First-principles data

| Crystal | Space group | Method | R(450 nm) [%] | R(550 nm) [%] | R(633 nm) [%] | R(650 nm) [%] |
|---|---|---|---|---|---|---|
| NbPd9Sb2 | P4/mmm | DFT-r2SCAN | 55 | 60 | 61 | 60 |
| LaRu2Sb2 | I4/mmm | DFT-r2SCAN | 37 | 46 | 45 | 46 |